Simulation summary

With DFT-PBEsol, we obtain for Pu4SeS3 (Pm-3m) (+2.4% biaxial strain in the (001) plane, other dimensions held) (remark: doubtful) an E<sub>strained</sub> − E<sub>unstrained</sub> of 16.80 meV per atom.
Calculations on Fe<sub>3</sub>Ir<sub>2</sub>PdNi<sub>6</sub> (Pmm2) with GAM yield an electronic density of states near the Fermi level (within about 0.4 eV) of 0.831 states/eV per atom, a spin polarization near the Fermi level of -37.35 % and a maximum site-projected spin moment of 3.117 Bohr magnetons.